At the DFT (r2SCAN) level, V₆CoGe in Pm3̄ shows a largest spin moment within a sphere of 1.02 μB.

According to DFT (r2SCAN), La21Fe8Sn7C12 in Fm-3m has a largest spin moment within a sphere of 1.79 μB and a best other order less best altermagnet of -14 meV per magnetic atom.

According to DFT (r2SCAN), Y4Fe3Al16 in P4/mmm has a largest spin moment within a sphere of 1.84 μB.

According to DFT (r2SCAN), Ba₂Ni₂CuN₂ in Cmce has a largest spin moment within a sphere of 0.47 μB.

At the DFT (r2SCAN) level, Y6Mn2Ga in Immm shows a largest spin moment within a sphere of 3.63 μB.

At the r²SCAN+U level, MnOF in Imma shows a largest spin moment within a sphere of 3.29 μB.

According to r²SCAN+U, Bi₂FeGaO₆ in P2₁/c has a largest spin moment within a sphere of 4.00 μB and a best other order less best altermagnet of -0.5 meV per magnetic atom.

At the DFT (r2SCAN) level, MoFeIr₆ in P4/mmm shows a largest spin moment within a sphere of 3.40 μB.

According to DFT (r2SCAN), Mn₄Cu₂Ga₂N in P4/mmm has a largest spin moment within a sphere of 3.34 μB and a best other order less best altermagnet of -7.3 meV per magnetic atom.

According to DFT (r2SCAN), Na3Pb2US6 in C2/m has a largest spin moment within a sphere of 1.21 μB.

According to r²SCAN+U, Fe₂OF₃ in Pmn2₁ has a largest spin moment within a sphere of 3.85 μB and a best other order less best altermagnet of -4.9 meV per magnetic atom.

According to r²SCAN+U, LiAc₃Co₂O₉ in P3̄m1 has a largest spin moment within a sphere of 1.03 μB.

At the r²SCAN+U level, Mg₂Mn₃O₈ in C2/m shows a largest spin moment within a sphere of 2.63 μB.

At the DFT (r2SCAN) level, CeAu₃Al₇ in R3̄c shows a largest spin moment within a sphere of 0.96 μB and a best other order less best altermagnet of -208 meV per magnetic atom.

At the r²SCAN+U level, cubic Cu₃B₇O₁₃I boracite shows a largest spin moment within a sphere of 0.77 μB, a mean spin splitting in the top 1 eV of filled states of 0.001 eV, a mean spin splitting in the bottom 1 eV of empty states of 0.00 eV and a best other order less best altermagnet of 1.7 meV per magnetic atom.

According to DFT (r2SCAN), LaCoGa₂ in Cmmm has a largest spin moment within a sphere of 1.39 μB.

At the DFT (r2SCAN) level, La3Co4Ge4 in I-43m shows a largest spin moment within a sphere of 1.11 μB and a best other order less best altermagnet of -55 meV per magnetic atom.

At the DFT (r2SCAN) level, SrCu₇O₁₂ in Im3̄ shows a largest spin moment within a sphere of 0.57 μB and a best other order less best altermagnet of -26 meV per magnetic atom.

At the DFT (r2SCAN) level, Cr₂FeIr₃ in Cmmm shows a largest spin moment within a sphere of 3.00 μB.

At the DFT (r2SCAN) level, Bi5Ru2O12 in C2/m shows a largest spin moment within a sphere of 1.24 μB.

According to r²SCAN+U+rVV10, Tl₅CrBr₈ in Cmmm has a largest spin moment within a sphere of 2.90 μB.

At the DFT (r2SCAN) level, V₅FeSi₂ in P4̄m2 shows a largest spin moment within a sphere of 1.25 μB.

According to DFT (r2SCAN), Y₃CrPd₁₂ in P4/mmm has a largest spin moment within a sphere of 3.46 μB.

At the r²SCAN+U+rVV10 level, CsKMnCl4 in P21/m shows a largest spin moment within a sphere of 4.27 μB.

According to DFT (r2SCAN), Mn3Pt12Ag in P4/mmm has a largest spin moment within a sphere of 4.09 μB.

At the r²SCAN+rVV10 level, KLiNpTe₃ in P2₁/m shows a largest spin moment within a sphere of 3.26 μB.

According to DFT (r2SCAN), Li₃Mg₂RuO₆ in C2/m has a largest spin moment within a sphere of 1.63 μB.

At the r²SCAN+rVV10 level, RhS2O6F2 in P-1 shows a largest spin moment within a sphere of 0.71 μB.

At the DFT (r2SCAN) level, V₂RhGa in Pmmn shows a largest spin moment within a sphere of 1.19 μB and a best other order less best altermagnet of -4.4 meV per magnetic atom.

According to r²SCAN+U, Na4Ni5O10 in P-1 has a largest spin moment within a sphere of 1.66 μB.

According to r²SCAN+U, Ra2YWO6 in R-3m has a largest spin moment within a sphere of 0.45 μB.

At the DFT (r2SCAN) level, LiCe₃S₆ in Cmc2₁ shows a largest spin moment within a sphere of 0.56 μB, a mean spin splitting in the top 1 eV of filled states of 0.003 eV, a mean spin splitting in the bottom 1 eV of empty states of 0.003 eV and a best other order less best altermagnet of -0.1 meV per magnetic atom.